{"compound": "wurtzite MgO with 3 Be for Mg in 16 formula units", "system": "one special quasirandom structure, stress-free", "method": "HSE06 on r2SCAN+rVV10 geometries", "remark": "not checked against measurements; the wurtzite cell's phonons weren't tested", "energy relative to the rock-salt phase [meV per formula unit]": 18.7}